Calculated properties

monoclinic hafnium oxide in P2₁/c, monoclinic, Coᵢ defect, charge +2, spin 1/2, about Ci symmetry, nucleus: O with 1 Co at 1.87 Å and 3 Hf at 2.14 to 2.19 Å, 1.87 Å from the atom with the most spin, mean of 2 alike
functional: r²SCAN on HSE06 geometries
¹⁷O quadrupolar coupling constant C_Q: -3.77 MHz
atomic spin population (Voronoi partitioning): -0.009 electrons

monoclinic zirconia in P2₁/c, monoclinic, V_O defect, charge -1, spin 1/2, on the O site with 4 Zr at a mean 2.21 Å, about C1 symmetry, nucleus: O with 3 Zr at 2.02 to 2.11 Å, 2.1 Å from the atom with the most spin
functional: r²SCAN on HSE06 geometries
¹⁷O quadrupolar coupling constant C_Q: 0.49 MHz
atomic spin population (Voronoi partitioning): 0.040 electrons

α-quartz SiO2 in P3221, B on Si's site next to F on O's site, charge -1, spin 1/2, about C1 symmetry, nucleus: O with 2 Si at 1.61 Å, 3.62 Å from the atom with the most spin
functional: r²SCAN on HSE06 geometries
remark: this charge is never the stable one
¹⁷O quadrupolar coupling constant C_Q: -5.20 MHz
atomic spin population (Voronoi partitioning): 0.012 electrons

α-Al2O3 in R-3c, C on Al's site, charge +3, spin 1, about C1 symmetry, nucleus: O with 3 Al at 1.79 to 1.86 Å, 2.67 Å from the atom with the most spin
functional: r²SCAN on HSE06 geometries
¹⁷O quadrupolar coupling constant C_Q: 3.09 MHz
atomic spin population (Voronoi partitioning): 0.085 electrons

monoclinic IGZO in P2/m, monoclinic, V_Zn defect, Ga and Zn ordered in rows, charge +1, spin 1/2, about C1 symmetry, nucleus: O with 1 O at 1.32 Å and 1 In at 2.37 Å, part of the defect and with the most spin
functional: r²SCAN on HSE06 geometries
remark: the state is in doubt
¹⁷O quadrupolar coupling constant C_Q: 17.6 MHz
atomic spin population (Voronoi partitioning): 0.535 electrons

wurtzite zinc oxide, Mn_Zn defect, charge +2, spin 3/2, about Cs symmetry, nucleus: O with 1 Mn at 1.82 Å and 3 Zn at 2.04 to 2.12 Å, 1.82 Å from the atom with the most spin, mean of 2 alike
functional: r²SCAN on HSE06 geometries
¹⁷O quadrupolar coupling constant C_Q: -1.89 MHz
atomic spin population (Voronoi partitioning): 0.078 electrons

bixbyite indium oxide, Fᵢ-N_O complex, charge -1, spin 1/2, about C1 symmetry, nucleus: O with 4 In at 2.13 to 2.23 Å, 2.87 Å from the atom with the most spin
functional: r²SCAN on HSE06 geometries
remark: a lower, rearranged state exists
¹⁷O quadrupolar coupling constant C_Q: 2.48 MHz
atomic spin population (Voronoi partitioning): 0.043 electrons

beta-gallium oxide in C2/m, monoclinic, Oᵢ defect, charge -1, spin 1/2, about Ci symmetry, nucleus: O with 2 Ga at 2.00 Å and 2 O at 2.13 Å, part of the defect and with the most spin
functional: r²SCAN on HSE06 geometries
remark: this charge is never the stable one
¹⁷O quadrupolar coupling constant C_Q: -9.10 MHz
atomic spin population (Voronoi partitioning): 0.660 electrons

HfZrO4 in Pc, Mg on Hf's site, polar orthorhombic phase, Hf and Zr in alternate (001) planes, charge -1, spin 1/2, about C1 symmetry, nucleus: O with 1 Hf at 2.06 Å and 2 Zr at 2.06 to 2.16 Å, 2.83 Å from the atom with the most spin
functional: r²SCAN on HSE06 geometries
¹⁷O quadrupolar coupling constant C_Q: -1.20 MHz
atomic spin population (Voronoi partitioning): 0.018 electrons